Formula	System	Functional	Remark	Result
bare amorphous HfO2 substrate	reaction C4H9S* → C4H8 + S* + H* at a full inhibitor layer of butanethiol (bound by BuSH → C4H9S* + H*; 0.8 per nm²), simulation cell cross-section 1.19 nm²	transition-state theory on rev-vdW-DF2//r2SCAN+rVV10	r2SCAN+rVV10 missed its lab check on layers' densities and losses; one patch of a glass that a learned potential made	log10 of the net rate per site in s⁻¹ at 150 °C, for this reaction in the absence of competing ones -12.5; log10 of the net rate per site in s⁻¹ at 250 °C, for this reaction in the absence of competing ones -7.6; log10 of the net rate per site in s⁻¹ at 350 °C, for this reaction in the absence of competing ones -4.2; log10 of the net rate per site in s⁻¹ at 450 °C, for this reaction in the absence of competing ones -1.8
TiN (100), bare	reaction [C6H6N]* + Si2Cl6 → Cl* + [C6H6N]Si(SiCl3)Cl2 at a full inhibitor layer of aniline (bound by aniline → C6H6N* + ½ H2; 4.5 per nm²), simulation cell cross-section 1.78 nm²	optB88-vdW//r2SCAN+rVV10	not checked against measurements; its electronic state is in doubt; other bonds change too	energy of the adsorbed products relative to the separated reactants -0.83 eV
dried amorphous SiO2 surface exposing strained Si sites (free OH density 1.4 nm⁻²)	tetrakis(dimethylamido)hafnium adsorbed on a full inhibitor layer of aniline (bound by aniline → C6H6N* + H*; 1.4 per nm²), simulation cell cross-section 1.45 nm²	rev-vdW-DF2//r2SCAN+rVV10	not checked against measurements; one patch of a glass that a learned potential made; the slab has a lower form	E_ads of the molecule (negative = bound) -1.62 eV